Simulation summary

Within DFT-PBE, ZnTe (F-43m) (-1% biaxial strain in the (001) plane) (remark: doubtful) is found to have a static dielectric constant κ of 11.8. In experiments on unstrained ZnTe (zincblende, F-43m), the static permittivity is 9.7 (300 K).

Zn3SSe2 (P3m1) was studied in DFT-PBEsol, where its static dielectric constant κ equals 10.0.

Within DFT-PBEsol, caesium peroxide (Immm) ((100)-plane biaxial strain: -1%) is found to have a static dielectric constant κ of 7.6.

InScAl2N4 (P3m1) (pressure: 9 GPa) was studied in DFT (r2SCAN), where its static dielectric constant κ equals 9.9.

Li2TaNbO6 (R3) (pressure: 2 GPa) was studied in DFT-PBEsol, where its static dielectric constant κ equals 39.5.

BAl2P2As (Imm2) was studied in DFT-PBEsol, where its static dielectric constant κ equals 11.4.

orthorhombic plumbous fluoride was studied in DFT-PBEsol, where its static dielectric constant κ equals 37.6. When PbF2 (fluorite, Fm-3m) is measured, the static permittivity is 29 (single crystal, 298 K).

Within DFT-PBEsol, rock-salt magnesium monoxide (+3% uniaxial deformation along [111]) is found to have a static dielectric constant κ of 10.8. Experimentally, unstrained MgO (NaCl type, Fm-3m) has a static permittivity of 10 (at 1 MHz).

Within DFT-PBEsol, ScAl2N3 (P3m1) is found to have a static dielectric constant κ of 10.4.

SnGe2SiO8 (Pmmm) (+1.5% biaxial strain in the (001) plane) was studied in DFT-PBE (remark: doubtful), where its static dielectric constant κ equals 23.2.

ordered AlP0.5As0.5 (Pmn2_1) was studied in r²SCAN+D3(BJ)-ATM, where its static dielectric constant κ equals 9.8.

Within DFT (r2SCAN), InGa2Al3N6 (P3m1) ((10-10)-plane biaxial strain: -0.8%) is found to have a static dielectric constant κ of 9.3.